Within PBEsol, hydrogen diffusing along a symmetric Σ3 (112)[1-10] tilt boundary in FCC aluminum (remark: the same calculation in r2SCAN missed its lab check) is found to have an energy difference between substitutional H and the most stable state of H there of 0.42 eV and a relative energy of interstitial H, referenced to the most stable H state there of 0.00 eV.